First-principles data

1. Pnma LaInO3 (100)/P21/c As2S3 (010) interface: r2SCAN+rVV10 with HSE06 band edges valence offset (film less substrate) -0.780 eV, conduction offset (film less substrate) 0.865 eV
2. F-43m BeTe (110)/Fd-3m Si (110) interface, coincidence cell 3: r2SCAN+rVV10 with HSE06 band edges valence offset (film less substrate) -0.315 eV, conduction offset (film less substrate) 0.953 eV
3. P3121 GeO2(10-10) on Cmcm Ta3N5(110): r2SCAN+rVV10 with HSE06 band edges valence offset (film less substrate) -2.44 eV, conduction offset (film less substrate) 0.754 eV
4. R-3m NaHoS2 (0001)/Fm-3m CeO2 (111) interface: r2SCAN+rVV10 with HSE06 band edges (remark: 4f levels left out) valence offset (film less substrate) 2.23 eV, conduction offset (film less substrate) 1.87 eV
5. P63/mmc InGaO3 (11-20)/I-42d ZnSnP2 (101) interface: r2SCAN+rVV10 with HSE06 band edges valence offset (film less substrate) -2.57 eV, conduction offset (film less substrate) -0.994 eV
6. P63/mmc WSe2(0001) on P42/mnm FeGa3(111): r2SCAN+rVV10 with HSE06 band edges valence offset (film less substrate) -0.533 eV, conduction offset (film less substrate) -0.0380 eV
7. P3121 GaPO4 (10-10)/Pna21 MgSiN2 (010) interface: r2SCAN+rVV10 with HSE06 band edges valence offset (film less substrate) -1.39 eV, conduction offset (film less substrate) -0.267 eV
8. F-43m BeTe(110) on Cmc21 HfGeTe4(010), fit 2: r2SCAN+rVV10 with HSE06 band edges valence offset (film less substrate) -0.749 eV, conduction offset (film less substrate) 0.983 eV
9. Pnma GeSe (100)/I222 Ag2BaSnSe4 (001) interface: r2SCAN+rVV10 with HSE06 band edges valence offset (film less substrate) -0.248 eV, conduction offset (film less substrate) 0.211 eV
10. P-3m1 Ba3MgNb2O9 (0001)/P42/mnm SnO2 (101) interface: r2SCAN+rVV10 with HSE06 band edges valence offset (film less substrate) 1.60 eV, conduction offset (film less substrate) 3.00 eV
11. Fm-3m Cs2SnCl6(110) on Pm-3m BaSnO3(110): r2SCAN+rVV10 with HSE06 band edges valence offset (film less substrate) -0.878 eV, conduction offset (film less substrate) 0.457 eV
12. Fd-3m C (111)/P42/mnm MnO2 (101) interface: r2SCAN+rVV10 with HSE06 band edges valence offset (film less substrate) 0.714 eV, conduction offset (film less substrate) 4.24 eV
13. P42/mnm GeO2 (100)/Pnma BiF3 (100) interface: r2SCAN+rVV10 with HSE06 band edges valence offset (film less substrate) 0.517 eV
14. P4/nmm LaOF(100) on F-43m BP(110): r2SCAN+rVV10 with HSE06 band edges valence offset (film less substrate) -0.248 eV, conduction offset (film less substrate) 4.20 eV
15. Pnma CaH2 (001)/C2/c Y2SiO5 (10-1) interface: r2SCAN+rVV10 with HSE06 band edges valence offset (film less substrate) 1.74 eV, conduction offset (film less substrate) -0.688 eV
16. Pa-3 SrN2O6 (110)/Pm-3m CsBr (110) interface: r2SCAN+rVV10 with HSE06 band edges valence offset (film less substrate) -2.24 eV, conduction offset (film less substrate) -2.02 eV
17. I4/mmm Ba2HfS4 (001)/R-3c Ga2O3 (10-11) interface: r2SCAN+rVV10 with HSE06 band edges valence offset (film less substrate) 1.53 eV, conduction offset (film less substrate) -1.49 eV
18. Fm-3m Ar (100)/P21/c La2Si2O7 (011) interface: r2SCAN+rVV10 with HSE06 band edges valence offset (film less substrate) -5.60 eV, conduction offset (film less substrate) -2.14 eV
19. P-3m1 CaCd2Sb2 (0001)/F-43m GaAs (111)B interface: r2SCAN+rVV10 with HSE06 band edges valence offset (film less substrate) 0.146 eV, conduction offset (film less substrate) -0.581 eV
20. R-3m CaCN2(11-20) on Pm-3m BaSnO3(110): r2SCAN+rVV10 with HSE06 band edges valence offset (film less substrate) 1.32 eV, conduction offset (film less substrate) 3.59 eV
21. I-42m Ag2BaGeS4 (100)/R-3m RbTmS2 (0001) interface: r2SCAN+rVV10 with HSE06 band edges (remark: 4f levels left out) valence offset (film less substrate) -1.31 eV, conduction offset (film less substrate) -2.86 eV
22. I-42d AgInS2 (110)/F-43m InSb (110) interface: r2SCAN+rVV10 with HSE06 band edges valence offset (film less substrate) -1.23 eV, conduction offset (film less substrate) 0.00208 eV
23. Fd-3m La2Zr2O7 (110)/Pm-3m KMgF3 (110) interface: r2SCAN+rVV10 with HSE06 band edges valence offset (film less substrate) 3.23 eV, conduction offset (film less substrate) -1.02 eV
24. I41/amd BaCu2O2(001) on P-4m2 AlGaAs2(001) [zincblende (100)]: r2SCAN+rVV10 with HSE06 band edges valence offset (film less substrate) -0.687 eV, conduction offset (film less substrate) 0.148 eV